Simulation summary

formula, space group, case, method, remark, "binding energy of interstitial Ar to the vacancy (positive if they attract, without zero-point energy) [eV]", "binding energy of interstitial Ar to the vacancy (positive if they attract, with zero-point energy from r2SCAN) [eV]"
IrO2, P4_2/mnm, "one Ar atom captured by the O monovacancy, argon with 3 Ir and 6 O in its coordination shell", PBEsol on rescaled r2SCAN geometries, not checked against measurements, 3.65, 3.66
Ni2Si, Pnma, "one Ar atom captured by the Ni monovacancy, energetically preferred Ni site, 10 Ni and 6 Si in the coordination shell of Ar", RPBE on rescaled r2SCAN geometries, "not checked against measurements; the whole cell distorts with the interstitial, so it may depend much on the cell's size; the small cell strains the interstitial, raising its energy; includes the vacancy's move to another kind of site", 2.96, 2.96
AlCTi2, P6_3/mmc, "one Ar atom captured by the Al monovacancy, argon with 6 Ti and 6 Al in its coordination shell", RPBE on rescaled r2SCAN geometries, not checked against measurements, 3.56, 3.57
NTi2, P4_2/mnm, "one Ar atom captured by the Ti monovacancy, argon with 4 N and 5 Ti in its coordination shell", r2SCAN+rVV10 on rescaled r2SCAN geometries, not checked against measurements, 3.71, 3.72